DFT results

Calculations on the neutral point defect Se_Ga in In2GaTe2Se (I4mm) (30-atom supercell, referenced to the pure elements) with PET-OMAD-S (machine-learned potential) yield a formation energy of 0.59 eV.

With PET-OMat-S (machine-learned potential), we obtain for the neutral point defect v_Te (site 3 of 3) in a sheet of Bi2Te3 (bismuth(III) telluride) (in the bismuth-rich limit, using a cell of 30 atoms) a formation energy of 1.05 eV.

Calculations on the neutral point defect Cu_Au in AuCu4Si (C2/m) (24-atom supercell, referenced to the pure elements) with r2SCAN+SOC (remark: doubtful: it includes the strain energy of another functional's geometry) yield a formation energy of 0.38 eV.

With MS-PBEl, we obtain for a neutral Hf vacancy (next to 2 Al and 8 Ge) in Hf4AlGe7 (C2) (48-atom cell, from the pure elements) (remark: doubtful: it includes the strain energy of another functional's geometry) a formation energy of 2.75 eV.

With SevenNet-0 (machine-learned potential), we obtain for the neutral point defect v_Te (next to 3 Mo) in WMoSe2Te2 (Pmm2) (24-atom supercell, referenced to the pure elements) (remark: doubtful: it includes the strain energy of another functional's geometry) a formation energy of 2.05 eV.

With hybrid DFT (HSE06), we obtain for the neutral point defect Sn_Ti in Ti2CuSn (P4/mmm) (32-atom supercell, referenced to the pure elements) (remark: doubtful: it includes the strain energy of another functional's geometry) a formation energy of 0.69 eV.

With DFT (PBEsol), we obtain for a neutral Al-on-As antisite (site 2 of 4) in Al7P3As4 (R3m) (56-atom cell, from the pure elements) (remark: doubtful) a formation energy of 3.38 eV.

With DFT (PBEsol), we obtain for the neutral point defect v_Pd (site 3 of 5) in MgPd14In (P4/mmm) (32-atom supercell, referenced to the pure elements) (remark: doubtful) a formation energy of 1.64 eV.